formula & symmetry & system & theory & remark & result \\
\hline
H-covered Si(111) (one H on each first-layer Si) after incorporating 0.9 HF units per nm² of surface & - & recoil ejection of F from the surface, F recoil perpendicular to and away from the surface, outermost site, 1 F–Si surface bond, cell area 1.15 nm², 0 K & r2SCAN & on a coarse k-mesh that may miss the band edges & calculated VBM–CBM gap of the slab before the recoil kick 1.51 eV \\
corundum (Al$_2$O$_3$) & - & Br at an interstitial site, at the global minimum of its migration energy profile & PBEsol & a rival form or path lies close; not checked against measurements & V$_{rel}$ (q = +1, E$_F$ = VBM) 25.7 Å3; V$_{rel}$ (q = +1, E$_F$ = CBM) 33.9 Å3 \\
amorphous In-Ga-Zn oxide (In:Ga:Zn = 10:1:1) & - & O atom (bonded to 2 In, 1 Ga and 1 Zn at 1.88 to 2.22 Å), defect-free, quenched sample 4 & HSE06 on r2SCAN geometries & such values missed their lab check; a learned potential made the glass & ¹⁷O quadrupole coupling constant (C_Q) -2.81 MHz \\
the reaction (Cp)* → CHCHCHCHCH* on Rh(111) precovered with 4.0 CO per nm² & - & 1.01 nm² cell & optB88-vdW//rev-vdW-DF2 & the same calculation in rev-vdW-DF2 missed its lab check on clean surfaces' barriers & forward activation barrier from the adsorbed reactant 1.21 eV; reverse activation barrier from the adsorbed product 0.64 eV; E$_{TS}$(covered) − E$_{TS}$(clean), both relative to the gas phase -0.31 eV \\
amorphous In-Zn oxide (In:Zn = 1:1) & - & In atom (bonded to 5 O; 3.59 Å from the defect) at interstitial H (charge +1; as a hydroxyl; nearest metals In at 2.5 Å, In at 2.6 Å, In at 2.9 Å, In at 3.2 Å and Zn at 3.2 Å) & r2SCAN & not checked against measurements; a learned potential made the glass; includes a lasting rearrangement of the glass; without the cell's charged background, about 0.2 eV higher per unit of positive charge; with the core hole its sign may differ & initial-state ΔBE(In 1s) vs. the In mean in the defect-free film 0.09 eV; In 1s binding energy shift without final-state effects, relative to the same atom in the absence of the defect -0.04 eV \\
ZrO$_2$ in the monoclinic P21/c phase, Gd substituting on 12.5% of cation sites and F on 6.25% of anion sites & - & zero external stress, random alloy modelled by one Zr$_{28}$Gd$_4$O$_{60}$F$_4$ SQS & r2SCAN+rVV10 & not checked against measurements & smallest pseudocubic lattice constant 5.201 angstrom; intermediate pseudocubic lattice parameter 5.257 angstrom; long-axis lattice parameter of the pseudocubic cell 5.350 angstrom \\
Au_Zr substitutional defect in amorphous Zr$_{61}$Ni$_{39}$ & - & site-averaged & RPBE on r2SCAN geometries & not checked against measurements; a learned potential made the glass; only 1 site gave a value; sites were chosen for an easy hop of the host's atom & vacancy-mediated migration barrier into an adjacent Zr vacancy 1.32 eV \\
amorphous InGaZnO4 & - & O atom (neighbours Ga at 1.80 Å (which has 4 O), Zn at 1.90 Å (4 O), Zn at 1.95 Å (4 O)), defect-free, quenched sample 2, 1 eV broadening, energy scale calibrated to ZnO's measured peak & LAK with a full core hole on r2SCAN geometries & such values missed their lab check; a learned potential made the glass & O K-edge onset energy (σ = 0.25 Mb) 532.18 eV; O K-edge XAS centroid (528–548 eV) 538.34 eV; energy position E$_{max}$ of the only O K-edge XAS maximum 535.4 eV \\
fluorinated monoclinic ZrO2(-111), with 18.0 F per nm² & - & band of the antisymmetric Zr-F stretch of F bonded to three Zr (mixed with the Zr-F stretch of F bonded to two Zr; 3 modes per cell), supercell cross-section 1.3 nm² & PBEsol & - & average length of the stretching bonds 2.187 angstrom \\
gas-phase reaction SiF2I2 → SiF2 + I2 & - & - & optB88-vdW//PBE0-D3(BJ) & the same calculation in ωB97M-V missed its lab check on main-group barriers & enthalpy of activation at 298 K for a single step 271.1 kJ/mol \\
near-interfacial H_i defect in an a-ZrO$_2$/a-Al$_2$O$_3$ stack & - & within amorphous ZrO$_2$, 2.8 Å off interface 1, attached to 1 O in charge state q = +1, to 2 Zr in charge state q = -1 & HSE06 & one site in one model; the H stays a proton, with its electrons on the stack's own atoms; this method missed its lab check & isotropic Zr-91 hyperfine coupling constant of the atom with the largest spin density, charge state 0 57.3 MHz \\
monoclinic HfO2 & P21/c & Sn on Hf's site, neutral, 1e20 defects/cm³ & r2SCAN + T-matrix and Boltzmann transport & this method missed its lab check; the host's anharmonic force constants fit less well than usual & average phonon-defect scattering rate at 1.5 THz due to force-constant changes only 1.4 ns⁻¹; average phonon-defect scattering rate at 2 THz due to force-constant changes only 6.2 ns⁻¹; average phonon-defect scattering rate at 3 THz due to force-constant changes only 17 ns⁻¹; average phonon-defect scattering rate at 4 THz due to force-constant changes only 12 ns⁻¹; average phonon-defect scattering rate at 6 THz due to force-constant changes only 10 ns⁻¹; average phonon-defect scattering rate at 8 THz due to force-constant changes only 22 ns⁻¹ \\
gas-phase reaction Al(C2H5)Br2 → AlBr2 + C2H5 & - & - & a collision-limit estimate on CCSD(T)//PBE0-D3(BJ) with Lindemann falloff & not checked against measurements & log10 of the upper limit to the rate constant in s⁻¹ at 300 °C in 100 Pa of N$_2$ -10.0 \\
an O vacancy with added NH near the interface of amorphous HfO2 on amorphous InGaZn4O7 & - & 0.6 Å into the amorphous InGaZn4O7 from interface 1 & HISS & one site in one model; a metastable level in HSE06; the glass itself may hold the carrier; the passivant doesn't stay bonded at the defect; the same calculation in HSE06 missed its lab check & thermodynamic charge-state transition energy (+3/+2) measured from the valence band top of amorphous InGaZn$_4$O$_7$ 2.67 eV \\
HfCl$_4$ adsorbed on H-terminated Ge(100)-(2×1) with one H per dimer atom & - & molecularly adsorbed at 0.78 per nm² & r2SCAN+rVV10 & - & energy cost of deforming the surface to its adsorbed geometry 0.03 eV; deformation energy of the adsorbate 0.13 eV; interaction energy between the deformed adsorbate and the deformed surface -0.72 eV; E$_c$^nl contribution to E$_{ads}$ -0.40 eV; zero-point vibrational energy difference upon adsorption 0.01 eV; highest harmonic ν̃ of the adsorbate 385 1/cm \\
rutile TiO2 with 2 Al for Ti and 1 O vacancy in 16 formula units & - & lowest arrangement found, (110) film at +2% biaxial strain, space group Cm, the ideal rutile cell's axes a ≤ b & PBEsol on r2SCAN+rVV10 geometries & not checked against measurements; the rutile cell can't hold a distortion that may lower it; for one orientation of the dopants & average oxygen Born charge along a -2.70 e; mean O BEC along b -2.70 e; average c-axis Born charge of oxygen -3.28 e \\
Ni-terminated δ-Ni$_2$Si(100) with Ru substituted for one Si atom 0.6 Å below the surface & - & shortest axis b, longest axis c & BEEF-vdW on rescaled rev-vdW-DF2 geometries & the same calculation in rev-vdW-DF2 missed its lab check on pure metals; the clean slab may be magnetic & substitutional formation energy E$_{form}$ (Ru supplied by solid ruthenium, Si removed to solid silicon) 2.73 eV \\
the reaction 3 Rh(C2H4)2Cp(g) + 8 SiH2I2(g) → Rh3Si4(s) + 3 CpH(g) + 4 SiI4(g) + 6 C2H4(g) + 13/2 H2(g) & - & - & rev-vdW-DF2 & this method missed its lab check, putting depositions too far uphill & electronic energy change of the reaction, ΔE -4.69 eV; Δ$_r$G at 200 °C, p$_i$ = 1 bar for every gas -9.76 eV; Δ$_r$G at 300 °C, p$_i$ = 1 bar for every gas -10.74 eV; Δ$_r$G at 400 °C, p$_i$ = 1 bar for every gas -11.72 eV \\
amorphous SiO2 with 4.1 OH per nm² & - & MoF6 adsorbed on a full inhibitor layer of acetic acid (bound by AcOH + OH* → C2H3O2* + H2O; 3.4 per nm²), 1.45 nm² cell, gas at 10 Pa & transition-state theory on r2SCAN+rVV10 & not checked against measurements; one patch of a glass that a learned potential made; the slab has a lower form; with estimated vibrations & log10(θ) at adsorption-desorption equilibrium for the intact molecule, 400 °C, reactions ignored -10.9 \\
interstitial H in amorphous Ga-Zn oxide (Ga:Zn = 1:1) & - & 162-atom sample no. 6 & HSE06 + transition-state theory with r2SCAN prefactors & a learned potential made the glass; the activation energy is too high, to judge by measurements & log D (base 10, D in cm²/s) at 100 °C with E$_F$ pinned at the CBM and trapping in the -1 charge state -17.8; log D (base 10, D in cm²/s) at 200 °C with E$_F$ pinned at the CBM and trapping in the -1 charge state -14.5; log D (base 10, D in cm²/s) at 300 °C with E$_F$ pinned at the CBM and trapping in the -1 charge state -12.3; log D (base 10, D in cm²/s) at 400 °C with E$_F$ pinned at the CBM and trapping in the -1 charge state -10.8 \\
gas-phase reaction AlBr → Al + Br & - & - & ωB97M(2)//PBE0-D3(BJ) & not checked against measurements & BDE at 298 K 442.3 kJ/mol \\
gaseous MoI3⁻ & - & quintet, anion of: molybdenum triiodide & ωB97X-D3(BJ) & - & ω_1 (harmonic, 6 modes in ascending order) 24 1/cm; ω_2 (harmonic, 6 modes in ascending order) 42 1/cm; ω_3 (harmonic, 6 modes in ascending order) 57 1/cm; ω_4 (harmonic, 6 modes in ascending order) 142 1/cm; ω_5 (harmonic, 6 modes in ascending order) 233 1/cm; ω_6 (harmonic, 6 modes in ascending order) 240 1/cm \\
isolated C⁰–W⁰ atom pair & - & pair energy minus the sum of the isolated-atom energies, lowest state found & scalar-relativistic CCSD(T) & not checked against measurements & interaction energy ΔE$_{int}$ at 0.5 Å 673.7 eV; interaction energy ΔE$_{int}$ at 0.6 Å 374.4 eV; interaction energy ΔE$_{int}$ at 0.7 Å 213.7 eV \\
the gas-phase reaction SnMe2(NH2)2 → SnMe2(NH2) + NH2 & - & - & a collision-limit estimate on PBE0-D3(BJ) & not checked against measurements & common logarithm of an upper bound on the high-pressure-limit rate constant in s⁻¹ at 200 °C -15.0; common logarithm of an upper bound on the high-pressure-limit rate constant in s⁻¹ at 300 °C -9.2; common logarithm of an upper bound on the high-pressure-limit rate constant in s⁻¹ at 400 °C -5.1 \\
a single Mo adatom at a B step (with a triangular microfacet) of Al(111) & - & - & r2SCAN+rVV10 & the adatom is metastable, as it's lower once it enters or rearranges the surface; functionals disagree on its spin & E(step foot) − E(terrace) -1.450 eV \\
gaseous OMCTS⁺ & - & doublet, cation of: octamethylcyclotetrasiloxane & ωB97X-D3(BJ) & - & zero-point vibrational energy 8.664 eV \\
SiMeCl3 adsorbed on bare anatase TiO2(101) & - & coverage 0.86 per nm², intact & r2SCAN+rVV10 & at best metastable, as a reacted form is lower in r2SCAN+rVV10 & shortest Cl_ads–Ti_surf bond distance 2.96 angstrom; largest Si-Cl bond length change upon adsorption 0.024 angstrom; largest Si-C bond length change upon adsorption -0.011 angstrom; largest C-H bond length change upon adsorption -0.001 angstrom \\
the gas-phase dissociative ionization e⁻ + ZnCl2(py) → ZnCl2⁺ + pyridine + 2 e⁻ & - & py: pyridine & PBE0-D3(BJ)//ωB97X-D3(BJ) & not checked against measurements & thermochemical threshold E$_{th}$(0 K) 12.55 eV \\
HCOOH* → HCO* + OH* on Ir(211) & - & - & harmonic transition-state theory on optB88-vdW//rev-vdW-DF2 & the same calculation in rev-vdW-DF2 missed its lab check on barriers & log10 k$_f$(200 °C) in s⁻¹ 7.0; log10 k$_f$(300 °C) in s⁻¹ 7.8; log10 k$_f$(400 °C) in s⁻¹ 8.4; log10 k$_b$ (s⁻¹ per site, unit coverages) at 300 °C 0.2; log10 of the reactive sticking coefficient at 300 °C -0.1 \\
subsurface interstitial O under the Al/Ir-terminated IrAl(110) surface & - & the most weakly bound atom of an adsorbed layer of 9.8 O atoms/nm² (5 per cell), with the others left on the surface, most stable site up to 2.15 Å deep & RPBE on rescaled rev-vdW-DF2 geometries & the same calculation in rev-vdW-DF2 missed its lab check on pure metals & energy relative to the O adatom 1.73 eV \\
isolated B⁰–Hf⁰ atom pair & - & screened-to-unscreened ratio of the internuclear potential, for the lowest state found & scalar-relativistic r2SCAN & not checked against measurements & screening function φ(0.45 Å) 0.0669; screening function φ(0.5 Å) 0.0540; screening function φ(0.6 Å) 0.0364 \\
the reaction AlCl4* → AlCl3* + Cl* on Al/Ni-terminated NiAl(110) & - & - & rev-vdW-DF2 & - & breaking Al-Cl bond distance at the TS 2.29 angstrom; modulus of the imaginary harmonic frequency of the transition structure on a rigid slab 94 1/cm; q$_{Bader}$(ads) at the TS -0.79 e; zero-point vibrational energy correction to the forward reaction barrier -0.01 eV \\